crystal & symmetry & system & functional & density of states within about 0.4 eV of the Fermi energy [states/eV per atom] & ΔE relative to the FM-initialized calculation [meV per Fe atom] \\
\hline
Y2FeC & Immm & no spin & AM05 & 0.912 & 19.33 \\